Q: What does vdW-DF-C09 give for TaTi₅C₄ (space group P3m1)?
A: The average DOS within approximately ±0.2 eV of the Fermi level is 0.531 states/eV per atom, the spin polarization ratio near the Fermi energy is 10.96 % and the largest local spin magnetic moment μ_spin is 0.209 Bohr magnetons.

Task: estimate the PBEsol result for W₂Ru₃Ni (space group Cm) (-2.4% isotropic strain within the (100) plane).
Answer: average DOS within approximately ±0.2 eV of the Fermi level 0.988 states/eV per atom, E_strained − E_unstrained 18.43 meV/atom and average in-plane stress (σxx + σyy)/2 (tensile > 0) -8.102 GPa

Task: estimate the r2SCAN result for Nb2CSe2 (space group R-3m) (started as R-3m).
Answer: average DOS within approximately ±0.2 eV of the Fermi level 0.217 states/eV per atom

Task: estimate the PBEsol result for YNi₂B₂C (space group I4/mmm).
Answer: average DOS within approximately ±0.2 eV of the Fermi level 0.476 states/eV per atom

Task: estimate the r2SCAN result for Ni₅Au (space group P4/mmm).
Answer: average DOS within approximately ±0.2 eV of the Fermi level 1.210 states/eV per atom, spin polarization ratio near the Fermi energy -73.78 %, isotropic shear modulus μ (Hill approximation) 74.48 GPa, VRH Young's modulus 198.7 GPa, C11 317.8 GPa and C12 128.2 GPa

Q: What does LDA give for MgPd₃Cu₂ (space group P-3m1)?
A: The average DOS within approximately ±0.2 eV of the Fermi level is 0.211 states/eV per atom.

Q: What does LDA give for Sc₆BC (space group P2/m) (+1.6% isotropic strain within the (001) plane)?
A: The average DOS within approximately ±0.2 eV of the Fermi level is 1.318 states/eV per atom.

Q: What does r2SCAN give for Cs₂RbAgF₆ (space group Fm-3m) (remark: doubtful: the average over energy may be far from the value at the Fermi level itself, and can even change the other way)?
A: The average DOS within approximately ±0.2 eV of the Fermi level is 1.001 states/eV per atom.